First-principles data

NH2 on Rh(100), 1.16 nm² cell
functional: rev-vdW-DF2
ΔEf per adsorbate at 0.9 nm^-2 vs. NH3(g) and H2(g), mean: -0.82 eV
ΔEf per adsorbate at 3.4 nm^-2 vs. NH3(g) and H2(g), mean: -0.77 eV
ΔEf per adsorbate at 5.2 nm^-2 vs. NH3(g) and H2(g), mean: -0.73 eV
ΔEf per adsorbate at 6.9 nm^-2 vs. NH3(g) and H2(g), mean: -0.69 eV
ΔEf per adsorbate at 8.6 nm^-2 vs. NH3(g) and H2(g), mean: -0.51 eV
ΔEf per adsorbate at 10.3 nm^-2 vs. NH3(g) and H2(g), mean: -0.35 eV

adlayer of OH on the Al-terminated (100) surface of NiAl, 1.0 nm² cell
functional: optB88-vdW//rev-vdW-DF2
remark: not checked against measurements; the surface itself rearranges; at best metastable in rev-vdW-DF2
ΔEf per adsorbate at 18.1 nm^-2 vs. H2O(g) and H2(g), mean: -1.36 eV

adlayer of ZrCp on Al-terminated D023-ZrAl3(110), 1.47 nm² cell
functional: r²SCAN+rVV10//rev-vdW-DF2
remark: not checked against measurements; may be too high, as it was run without spin
average formation energy per adsorbate with respect to solid Zr, CH4 gas and H2 gas, 0.7 adsorbates/nm²: 3.96 eV
average formation energy per adsorbate with respect to solid Zr, CH4 gas and H2 gas, 1.4 adsorbates/nm²: 3.95 eV
average formation energy per adsorbate with respect to solid Zr, CH4 gas and H2 gas, 2.0 adsorbates/nm²: 3.96 eV
average formation energy per adsorbate with respect to solid Zr, CH4 gas and H2 gas, 2.7 adsorbates/nm²: 4.05 eV
average formation energy per adsorbate with respect to solid Zr, CH4 gas and H2 gas, 3.4 adsorbates/nm²: 4.31 eV
average formation energy per adsorbate with respect to solid Zr, CH4 gas and H2 gas, 4.1 adsorbates/nm²: 4.53 eV

adlayer of Al(CH3) on the Al-terminated (10-11) surface of Ni2Al3, 1.21 nm² cell
functional: RPBE//rev-vdW-DF2
remark: not checked against measurements
average formation energy per adsorbate with respect to solid Al, CH4 gas and H2 gas, 10.8 adsorbates/nm²: 1.00 eV

CH3CH(CH2)CH3 adlayer on the Al/Cu-terminated (101) surface of θ-CuAl2, 1.41 nm² cell
functional: rev-vdW-DF2
remark: not checked against measurements; the surface itself rearranges; at best metastable in rev-vdW-DF2; may be far too high, as forms that rebuild the surface were set aside
ΔEf per adsorbate at 6.4 nm^-2 vs. CH4(g) and H2(g), mean: 3.05 eV

adlayer of atomic Al on Al/Cu-terminated η2-CuAl(001) (axes b < c < a), 1.23 nm² cell
functional: RPBE//rev-vdW-DF2
remark: not checked against measurements; the surface itself rearranges
mean formation energy per adsorbate under Al-rich conditions (μ_Al of the bulk solid) at 16.2 nm⁻²: 0.05 eV

an adlayer of acac on Al/Ru-terminated RuAl(110), 1.01 nm² cell, acac: acetylacetonate
functional: r²SCAN+rVV10//rev-vdW-DF2
remark: not checked against measurements; the surface itself rearranges; the slab's lower magnetic state isn't used
adlayer formation energy per adsorbate at 4.9 nm⁻², from CH4(g), H2O(g) and H2(g): 5.39 eV

CH on Ir(100), 1.19 nm² cell
functional: RPBE//rev-vdW-DF2
ΔEf per adsorbate at 10.1 nm^-2 vs. CH4(g) and H2(g), mean: 1.13 eV
ΔEf per adsorbate at 11.8 nm^-2 vs. CH4(g) and H2(g), mean: 1.32 eV
ΔEf per adsorbate at 13.4 nm^-2 vs. CH4(g) and H2(g), mean: 1.50 eV